DFT results

formula	space group	case	theory	remark	²⁹Si A-tensor principal component of least magnitude [MHz]	middle principal silicon-29 HFC value by magnitude [MHz]	silicon-29 hyperfine interaction along the principal axis of strongest coupling [MHz]
4H-SiC	P63mc	As on Si's site next to F on C's site, 4H polytype, charge +1, spin 1/2, on the hexagonal site of Si and the quasi-cubic site of C, about C1 symmetry, nucleus: Si with 4 C at 1.88 to 1.90 Å, 3.11 Å from the atom with the most spin	HSE	the isotropic part lacks core polarization	-24.2	-24.7	-30.6